Simulation summary

At the MACE-MPA-0 (machine-learned potential) level, CdSnSeTe (space group I4̄m2) shows an average volume per atom of 28.2 Å³/atom.
At the HSE06 level, NaTiHfTe₄ (space group Cm) shows a calculated bandgap energy of 0.00 eV.
According to HSE06, CsY₅S₈ (space group C2/m) (-3.6% biaxial strain in the (001) plane) has a calculated bandgap energy of 2.88 eV.
According to SCAN0, BaBiCuS₂Se (space group Cmcm) has a calculated lowest direct bandgap of 3.009 eV.
According to r2SCAN, Y₃NiZn₂Al₃ (space group P6̄2m) has a formation energy per atom of -0.59 eV per atom.
According to r²SCAN+D3(BJ), ordered InSe₀.₅S₀.₅ (space group P6̄m2) (-1% biaxial strain in the (0001) plane) has a conduction-band effective mass of 0.16 mₑ.
According to PBEsol, Cs₂InCrI₆ (space group Fm3̄m) (remark: not the ground state) has a formation energy per atom of -1.05 eV per atom.
According to HSE06, ordered Sn₀.₁Ge₀.₁Si₀.₈ (space group Imm2) (+1% uniaxial strain along [001]) has a maximum distance from Ge to its first-shell neighbors of 2.411 Å and a mean lateral strain ε_lat of -0.264 %.